Calculated properties

Task: estimate the DFT-r2SCAN result for monoclinic Y4TaSbNb2O16 [C2, No. 5] (remark: doubtful: it includes the strain energy of another functional's geometry).
Answer: energy of mixing from Y2TaNbO8 and Y2SbNbO8 in the C2 structure -0.861 meV/atom